{"formula": "Re3P", "sg": "I-4", "xc": "HSE", "density of states within about 0.4 eV of the Fermi level [states/eV per atom]": 0.529}
{"formula": "Fe5Pt4Mn", "sg": "#123", "xc": "r²SCAN", "density of states within about 0.2 eV of the Fermi level [states/eV per atom]": 0.555, "spin polarisation near the Fermi level [%]": -41.70, "largest spin moment on one atom [μB]": 3.390}
{"formula": "Na2AgF3", "sg": "#164", "xc": "rSCAN", "calculated band gap [eV]": 2.30}
{"formula": "BAl6N6Sb", "sg": "R3m", "xc": "MS-B86bl", "calculated band gap [eV]": 0.00}
{"formula": "C16H10HgN4S4", "sg": "#5", "case": "under biaxial strain of -2.4% in the (001) plane", "xc": "r2SCAN+D3(BJ)", "calculated band gap [eV]": 2.60}
{"formula": "HgCd2SSe2", "sg": "Imm2", "xc": "GGA-PBEsol", "lowest optical phonon at the zone centre (negative if imaginary) [cm⁻¹]": 28.10}
{"formula": "YRu", "sg": "#221", "case": "uniaxial [111] strain of -2.25%, laterally clamped", "xc": "HSE", "calculated band gap [eV]": 0.00}
{"formula": "FeRu4In5", "sg": "P4/mmm", "case": "at 7.5 GPa", "xc": "AM05", "net moment [μB/atom]": 0.21}
{"formula": "K4IrS4", "sg": "C2/m", "xc": "HSE", "remark": "not the ground state; without LO-TO splitting", "top optical phonon [cm-1]": 391}
{"formula": "C2H5AsO2", "sg": "#1", "case": "at 4 gigapascals", "xc": "r2SCAN+D3(BJ)", "volume [Å³/atom]": 9.0}
{"formula": "MoPt2S6", "sg": "#12", "xc": "r2SCAN+rVV10", "net moment [μB/atom]": 0.22}
{"formula": "ordered Ba1.5Ca0.5HfS4", "sg": "#164", "xc": "HSE", "density [g/cm³]": 4.261, "mean distance to the nearest neighbour [Å]": 2.531, "lattice constant a [Å]": 7.274, "lattice constant c [Å]": 9.061, "mean distance from the S site to its first shell of neighbours [Å]": 2.347}
{"formula": "HoSb2O4Cl", "sg": "#123", "xc": "r²SCAN", "energy of formation [eV/atom]": -2.22}
{"formula": "Co3AgCu4", "sg": "Cm", "xc": "HSE", "calculated band gap [eV]": 0.00}
{"formula": "MgV4Co5", "sg": "P4/mmm", "xc": "r²SCAN", "remark": "doubtful", "density of states within about 0.2 eV of the Fermi level [states/eV per atom]": 0.487, "largest spin moment on one atom [μB]": 1.512}
{"formula": "Sr2MgO2I2", "sg": "C2/m", "case": "+1% biaxial strain in the (001) plane", "xc": "HSE06+BSE", "refractive index at 589 nm with excitons": 2.181}
{"formula": "MgSn2O3", "sg": "#156", "xc": "HISS", "calculated band gap [eV]": 2.22}
{"formula": "Hf3Nb3Ir2", "sg": "#25", "xc": "PET-OMat-S (machine-learned potential)", "bulk modulus [GPa]": 180}
{"formula": "Ga2AlAs2Sb", "sg": "#156", "xc": "PET-OMAD-S (machine-learned potential)", "bulk modulus [GPa]": 58}
{"formula": "Hf3NbO8", "sg": "#115", "case": "(001) biaxial strain, ε∥ = -2.25%, ε⊥ = 0", "xc": "PET-OMat-S (machine-learned potential)", "energy relative to the unstrained cell [meV/atom]": 21.02, "mean in-plane stress, positive in tension [GPa]": -14.12}
{"formula": "C18H12Br4", "sg": "#2", "case": "under biaxial strain of -1.2% in the (001) plane", "xc": "HSE06+D3", "longest distance from H to its first shell of neighbours [Å]": 1.087}
{"formula": "C8H5ClN2O6", "sg": "#2", "xc": "DFT-LDA", "remark": "doubtful: it includes the strain energy of another functional's geometry", "energy of formation [eV/atom]": -0.37}
{"formula": "ScNiCr2O6", "sg": "#146", "xc": "DFT-LDA", "remark": "not the ground state", "net moment [μB/atom]": 0.69}
{"formula": "TiRhAuSn", "sg": "#216", "xc": "HSE", "density of states within about 0.2 eV of the Fermi level [states/eV per atom]": 0.491, "mean Fermi velocity [10⁵ m/s]": 4.285}